Simulation summary

Within r²SCAN, ScGaAl2N4 [#25] (+1% biaxial strain in the (001) plane) is found to have a length of lattice vector a of 3.227 Å, a unit-cell parameter b of 6.470 Å, a cell parameter along the c axis of 4.478 Å, a ρ of 3.991 g cm⁻³, an average nearest-neighbor distance of 1.938 Å and a shortest Al nearest-neighbour distance of 1.914 Å. Zr3SnO8 [#215] was studied in mBJ, where its theoretical bandgap equals 5.2 eV. Within GGA-PBEsol, HgGa4P4Se [R3m] (+0.75% biaxial strain in the (0001) plane) (remark: without LO-TO splitting) is found to have a highest-frequency Γ mode without LO–TO splitting of 367 cm^-1. Within GGA-PBEsol, BaBi [#12] is found to have a bulk elastic modulus of 28 GPa. TiTe2Se [#11] was studied in r²SCAN+D3(BJ), where its mean density of states in a window of roughly ±0.4 eV centred on EF equals 0.262 states/eV per atom, its highest Γ-point phonon frequency of the simulation cell equals 283.4 cm^-1 and its mixing energy relative to TiSe3 and TiTe3 in the P21/m structure equals -12.88 meV per atom. Nb2Ni4Al3Ge3 [#139] (at 20 GPa) was studied in r²SCAN (remark: without LO-TO splitting), where its highest-frequency Γ mode without LO–TO splitting equals 392 cm^-1. Cu2PS4 [#121] was studied in r²SCAN, where its formation energy equals -0.3 eV per atom. Within GGA-PBEsol, AgIn [#141] is found to have a mean atomic volume of 20 Å³ per atom. Within WC, Mn2Pd3Cu [P4/mmm] (remark: doubtful: it includes the strain energy of another functional's geometry) is found to have a formation energy of -0.2 eV per atom. CuNbAl2 [#123] was studied in GGA-PBEsol, where its mean density of states in a window of roughly ±0.2 eV centred on EF equals 0.275 states/eV per atom, its Fermi velocity averaged over the Fermi surface equals 5.840 10⁵ m/s, its isotropic shear modulus μ (Hill approximation) equals 91.96 GPa, its Hill-averaged Young's modulus equals 228.3 GPa, its elastic stiffness constant C11 equals 248.4 GPa and its elastic stiffness constant C12 equals 97.53 GPa. Within GGA-PBEsol, ScZr2 [I4/mmm] is found to have an elastic stiffness constant C33 of 102.0 GPa, an elastic stiffness constant C44 of 39.53 GPa, a ħω_p (directional average) of 4.077 eV, an in-plane Drude plasma frequency of 4.326 eV, a free-carrier plasma energy in the c direction of 3.526 eV and an orientation-averaged ρλ product of 9.584 10⁻¹⁶ Ω m². Within GGA-PBEsol, Y2In2SeS5 [P1] is found to have a formation energy of -1.3 eV per atom.